1. GaN, tungsten interstitial defect, charge +2, spin 1, about Cs symmetry, nucleus: Ga with 3 N at 1.87 to 2.09 Å, 1 W at 2.38 Å and 5 Ga at 2.45 to 2.72 Å, part of the defect, 2.38 Å from the atom with the most spin: DD-PBE0 on HSE06 geometries (remark: the isotropic part lacks core polarization) ⁶⁹Ga isotropic hyperfine coupling -256 MHz, dipolar hyperfine coupling T(⁶⁹Ga) (A∥ = A<sub>iso</sub> + 2T) -5.70 MHz
2. beta-Ga2O3 [C2/m], Fe on Ga's site next to Mg on Ga's site, in its lowest form at each charge: r²SCAN (remark: not checked against measurements) V<sub>rel</sub> (q = +1, E<sub>F</sub> = VBM) -1.2 Å³, relaxation volume in charge state +1 with the Fermi level at the conduction band minimum 6.0 Å³
3. CH<sub>2</sub>CCH<sub>2</sub> adsorbed on Si-terminated IrSi(011) (axes b < a < c) precovered with 15.3 Si per nm², 1.57 nm² cell: rev-vdW-DF2 (remark: the surface itself rearranges; the layer is metastable) adsorbate net charge from Bader charge analysis -2.39 e, adsorption-induced work function shift Δφ -0.32 eV, highest adsorbate normal-mode frequency (harmonic approximation) 2953 1/cm
4. O-vacancy defect near the interface between HfO<sub>2</sub> and Ge(001), 0.2 Å into the amorphous HfO2 from interface 2, the lower (001) face of Ge against HfO2, at a site bonded to 2 Ge + 1 Hf: TASK (remark: one site in one model; one charge is only metastable; includes a wider rearrangement of the stack; the carrier is trapped on other atoms nearby; a lower structure may be missing; the same calculation in HSE06 missed its lab check) thermodynamic charge-state transition energy (+2/+1) from the top of the germanium valence band -0.02 eV
5. an O vacancy near the interface of monoclinic ZrO2(001) on amorphous SiO2, 1.8 Å into the monoclinic ZrO2 from interface 2, at a site bonded to 3 Zr: HSE06 (remark: one site in one model; this method missed its lab check) effective correlation energy U_eff at charge state 0 1.04 eV, effective correlation energy U_eff at charge state -1 0.10 eV
6. thermal ALD of TaN on N-terminated ε-TaN(10-11) from Ta(N(CH3)2)5, then NH3, doses: 10 Pa for 2 s then 100 Pa for 10 s, with 5 s purges: a mean-field microkinetic model on rev-vdW-DF2 (worse than guessing on published processes) (remark: this model missed its lab check; the model lacks some of a nitride's states, so a lack of growth may be false; the model has no sink for the precursor's carbon, so any that stays limits growth; no growth of TaN; that may be false, as this functional puts deposition too far uphill) net N deposition per ALD cycle at 100 °C 0.00 atoms/nm², net Ta deposition per ALD cycle at 100 °C 0.00 atoms/nm²
7. adsorbate-free (111) surface of CoSi<sub>2</sub> with Si/Co/Si as its top three atomic layers, surface Si atom (bonded to 4 Co and 3 Si, and to Hf of the adsorbate; 1.5 Å below the adsorbate-free surface's top heavy atom) beside reacted HfI4 (split into HfI3 (on Co and Si) and I (on Co and Si)), coverage 0.91 per nm²: RPBE ΔSCF on r2SCAN+rVV10 geometries (remark: its lab check passed, but had no case like this; other products may be lower) Si 2p3/2 core-level binding energy (CLBE, Fermi-level reference, aligned to one measured peak) 99.42 eV, XPS chemical shift of Si 2p3/2 from the substrate component -0.08 eV
8. one oxygen atom introduced into the amorphous Ti<sub>60</sub>Ni<sub>40</sub> structure, in one cell, at the highest saddle of the easiest endless path, with nearby atoms Ti 1.88, Ti 1.94, Ti 1.97, Ni 2.17 Å away: r²SCAN (remark: a learned potential made the glass) net Bader charge of the oxygen atom -1.32 e, estimated oxygen partial volume v_O 7.9 Å³, Δμ<sub>cell</sub> from adding O -0.92 μB, maximum atomic displacement in the host (occurring for Ti) 0.32 Å
9. the product complex of the gas-phase protolysis Rh(NH2)2F4 + NH3 → Rh(NH2)3F3 + HF, quartet: ωB97X-D3(BJ) ΔS(298 K, 1 bar) relative to separated reactants -125.3 J/(mol K), F–H distance for the extra bond between the two reactants 1.41 Å, bond order (Mayer) of the additional F···H bonding interaction between the reactants 0.21, Hirshfeld group charge Q of the atoms originating from the first reactant -0.32 e, spin density summed over the first reactant's atoms 2.20
10. otherwise clean Ge(001)-2×1, reaction SiCl3* → SiCl2* + Cl* (decomposition of an adsorbed fragment; the group's Cl moves to a surface Ge atom that is bonded to its site, and its Si atom bonds to a surface Ge atom that is bonded to its site) at neighbouring atoms of two dimers in one row (Ge-SiCl3 and Ge-Cl), 2.56 nm² cell: HSE06-D3(BJ)//r2SCAN+rVV10 (remark: r2SCAN+rVV10 missed its lab check on barriers; a state with two lone dangling bonds may have a lower, spin-polarized form) E<sub>a</sub> 1.03 eV, barrier for the reverse reaction 0.62 eV
11. atomic F on Al<sub>3</sub>Ta(110), Al termination, precovered by 17.2 F per nm², 1.4 nm² cell: optB88-vdW//rev-vdW-DF2 (remark: the same calculation in rev-vdW-DF2 missed its lab check on clean surfaces; the surface itself rearranges; the layer rearranges into a lower form than its reference; the layer has a lower arrangement that the search missed; may include a further rebuilding of the surface; the layer is metastable) adsorption energy, with more negative values meaning stronger binding -4.84 eV, ΔΔE_ads vs. clean surface (positive = weaker binding) 0.75 eV
12. HfZrO<sub>4</sub> [Pc], substitutional nitrogen impurity at the oxygen site adjacent to a substitutional strontium impurity at the hafnium site, polar orthorhombic phase, Hf and Zr in alternate (001) planes, charge +2, spin 1/2, on the O site with 2 Hf and 1 Zr at a mean 2.11 Å, about C1 symmetry, nucleus: Zr with 7 O at 2.05 to 2.44 Å, 3.3 Å from the atom with the most spin: DD-PBE0 on HSE06 geometries ⁹¹Zr nuclear quadrupole coupling constant (NQCC) -58.5 MHz, ∫(ρ↑ − ρ↓) dV over the atom's Voronoi cell 0.007 electrons
13. polar Pca2₁ phase of ZrO<sub>2</sub> with 6.25 cat.% La and 3.12 cat.% W, stress-free, one quasi-random Zr29La2WO64 cell, uniform polarization reversal with oxygen crossing the cation planes, through Pbcm: HSE06 on r2SCAN+rVV10 geometries calculated electronic band gap (at the transition state) 3.93 eV
14. CoAl [Pm-3m], randomly distributed Al_Co substitutional defects, 11.8 per 100 lattice sites, or 24% of the Co sites, begun with parallel moments: r2SCAN on PBEsol geometries (remark: this functional tends to overestimate metals' moments) average local moment magnitude 0.25 μB, largest local magnetic moment magnitude 0.92 μB
15. gaseous Sb(NHMe)3⁺, doublet, cation of: tris(methylamido)antimony: ωB97X-D3(BJ) shortest centre–ligand Sb–N bond distance 1.952 Å, maximum Sb–N distance (central atom to ligand) 2.266 Å, minimum bond angle θ(N–Sb–N) 88 °, maximum N–Sb–N valence angle 99 °
16. aqueous oxidation of the Si-H bond of Si(OSiH<sub>3</sub>)<sub>2</sub>(SiH<sub>3</sub>)-H (a cluster model of silicon's native oxide) by H<sub>2</sub>O<sub>2</sub> with NH<sub>3</sub>, 3 further explicit waters, etchant at 1 mol/L, its parts already together, multistep oxidation: r2SCAN-D4/SMD//B3LYP-D4 (remark: this method missed its lab check; the change with temperature is unreliable) log10 of the Eyring rate constant per bond (s⁻¹) at 80 °C and 1 M preassociated etchant 6.6